1. porous organosilicate glass (SiCOH) with two methyl groups to three Si (modelled as Si27C18O45H54), reaction Si-CH3 + CH3OH → Si-OCH3 + CH4 of one molecule with one Si-CH3 bond, at one 1.84 Å bond picked for a low transition state, with the attacked Si bonded to 3 O and 1 C, and the leaving C to 3 H and 1 Si at angles of 111°, 111° and 112° to the bond: r2SCAN+rVV10 (remark: the glass is a bond-switching model) ΔZPE of the pre-reaction complex (vs. free molecule + bare glass) 0.04 eV, ZPE correction to the TS energy (relative to the gas-phase molecule and the empty glass) -0.08 eV, change in zero-point energy on reaction, from the free gas and the empty glass to the reacted glass and the free by-product -0.01 eV